Simulation summary

Ag3TiF7 (silver titanium fluoride) [R3m, rhombohedral], -1% axial strain in the [11-20] direction
functional: r2SCAN
energy relative to the unstrained cell: 0.200 meV/atom
uniaxial stress, positive in tension: -0.498 GPa